Task: estimate the HSE06 result for the clinopyroxene NaScGe₂O₆ (001) surface (8.0-Å-thick slab).
Answer: surface energy 1.19 J/m2

Q: What does PBEsol give for the PdNiGe (10-10) surface in P-62m, hexagonal (21.5-Å-thick slab)?
A: The work function is 4.73 eV.

Task: estimate the r2SCAN result for Bi substituting for S in zinc-blende BeS in F-43m (1 in 27).
Answer: lattice constant a 4.905 Å, mean distance from the doped site to its 4 nearest neighbours 2.390 Å and change in volume per atom 2.232 %

Task: estimate the HSE06 result for a neutral O vacancy in RaPdO₃ in P6₃mc, hexagonal (supercell of 30 atoms).
Answer: theoretical widest gap near the Fermi level 1.573 eV and theoretical gap between filled and empty levels 1.573 eV